Computed values

rev-vdW-DF2 gives HfHCp(NH)Cl adsorbed on Hf/N-terminated HfN(100) a longest C-C bond length within the adsorbate of 1.43 Å, a Hf-Cl bond length within the adsorbate of 2.59 Å, a Hf-H bond length within the adsorbate of 2.07 Å and a Hf-N bond length within the adsorbate of 2.06 Å.
RPBE on r2SCAN geometries gives a Rh interstitial in ZrSi₂ in Cmcm, no. 63 (remark: not checked against measurements) a solution energy (against bulk Rh) of -1.17 eV.
HSE06 gives a complex of a F dopant on an O site and a La dopant on a Hf site in HfZrO₄ in Pc, no. 7 (polar orthorhombic phase, Hf and Zr in alternate (001) planes, charge +1, spin 1/2, on the O site with 1 Hf and 2 Zr at a mean 2.11 Å, about C1 symmetry, nucleus: Zr with 7 O at 2.01 to 2.35 Å, 2.11 Å from the atom with the most spin) (remark: a lower, rearranged state exists; the isotropic part is numerically unsure by about 3 MHz; the isotropic part lacks core polarization) an isotropic ⁹¹Zr hyperfine coupling a of 14.7 MHz.
ωB97X-D3(BJ) predicts that the reactant-side complex (gas-phase ligand exchange, Rh(CH₂CHCH₂)₃ + Zn(C₂H₅)₂ → Rh(CH₂CHCH₂)₂(C₂H₅) + Zn(CH₂CHCH₂)(C₂H₅)) (singlet state) has an entropy at 298 K and 1 bar relative to the separated reactants of -196.8 J/(mol K) and a total Hirshfeld charge on the first reactant's atoms of 0.14 e.
r2SCAN gives an O atom (bonded to 1 In and 2 Ga; 2.75 Å from the defect) at an O vacancy holding one H (charge +1; as H on metal; the missing O was bonded to 3 Ga; nearest metals Ga at 1.8 Å, Ga at 2.0 Å, Ga at 2.5 Å, Ga at 3.4 Å and In at 3.6 Å) in amorphous In-Ga-Zn oxide (In:Ga:Zn = 1:4:1) (remark: such values missed their lab check; a learned potential made the glass) a quadrupole coupling C_Q of ¹⁷O of 5.57 MHz and a field-gradient asymmetry η of 0.61.
r2SCAN+rVV10 predicts that Sn_4 cluster on clean Si-Co-Si-trilayer-terminated CoSi₂(111) (lowest in energy among the heaped or upright isomers) has a shortest Sn-Sn distance within the cluster of 2.89 Å, a shortest distance to a surface Co atom of 2.57 Å, a net Bader charge on the cluster of 0.89 e, a net Hirshfeld spin moment on the cluster of 0.0 μB and an adhesion energy against the free cluster frozen in this shape (positive if bound) of 8.00 eV.
r2SCAN ΔSCF on r2SCAN+rVV10 geometries gives a surface Ru atom (bonded to H and 9 Ru; level with the adsorbate-free surface's top heavy atom) beside intact adsorbed Pt(MeCp)Me3 on Ru(0001) (clean surface) (surface coverage 0.99 nm⁻²) (remark: its lab check passed, but had no case like this; partly dissociated, with a bond stretched by over 18%; at best metastable, as a reacted form is lower) a core-level Ru 3d5/2 binding energy (from the Fermi level, calibrated to one measured line) of 279.69 eV, a core-level Ru 3d5/2 binding-energy shift (relative to the substrate's own line) of -0.31 eV, an initial-state part of the Ru 3d5/2 shift (relative to the substrate's own line) of -0.26 eV and a final-state (screening) part of the Ru 3d5/2 shift (relative to the substrate's own line) of -0.05 eV.
LC-ωPBE-D3(BJ)/SMD//B3LYP-D4 gives the aqueous cleavage of the Si-N bond of SiF3-NHSiF3 (a cluster model of silicon nitride) by HF2⁻ (3 further explicit waters, etchant at 1 mol/L, associative path) (remark: this method missed its lab check; a structure keeps a stray imaginary mode) a Gibbs energy of the fourth intermediate relative to the separated reactants (adduct, 25 °C) of -47.9 kJ/mol.